DFT results

Calculations on Cs2AgSbF6 in P4/nmm (NM calculation) with r²SCAN+rVV10 yield a density of 5.12 g/cc and an E_coh of 3.76 eV/atom.
With DFT (r2SCAN), we obtain for Sc3Pt3Sn2 in P63/mcm a density of 9.90 g/cc, an E_coh of 5.38 eV/atom and an electronic DOS g(E_F) of 0.36 per eV per atom.
With DFT (r2SCAN), we obtain for Sm7Ag33In8 in R3m a density of 9.42 g/cc, a signed distance to the hull of all other phases (positive above) of 40 meV atom⁻¹ and an electronic DOS g(E_F) of 0.32 per eV per atom.
With r²SCAN+rVV10, we obtain for K2LiRhCl6 in C2/m a density of 2.83 g/cc, a signed distance to the hull of all other phases (positive above) of -7 meV atom⁻¹ and an E_coh of 3.46 eV/atom.
Calculations on Rb2PdSe2 in Immm with r²SCAN+rVV10 yield a density of 5.01 g/cc, a signed distance to the hull of all other phases (positive above) of -53 meV atom⁻¹ and an E_coh of 3.35 eV/atom.
With r²SCAN+U, we obtain for FeCrVO7 in P63 a density of 2.76 g/cc and a signed distance to the hull of all other phases (positive above) of -3 meV atom⁻¹.
Calculations on SiH3I in P21/c with r²SCAN+D4 yield a density of 2.67 g/cc and a signed distance to the hull of all other phases (positive above) of -16 meV atom⁻¹.
With DFT (r2SCAN), we obtain for KIn(SO4)2 in R-3 a density of 3.51 g/cc, a signed distance to the hull of all other phases (positive above) of -35 meV atom⁻¹ and an E_coh of 4.42 eV/atom.